crystal  symmetry  theory  remark  energy of mixing ΔE_mix (reference states: CaGe₄O₉ and CaSn₄O₉, both in space group C2) [meV per atom]
CaSn₃GeO₉  C2, #5  PBEsol+D3(BJ)  doubtful: it includes the strain energy of another functional's geometry  51.44